Na2MgH4Se2O10 (P-1), Cd replacing Na (Cd_{Na}), 1 in every 4 substituted by SCAN+rVV10 -> net spin moment of the cell 1 μB, largest spin moment on one atom 0.388 μB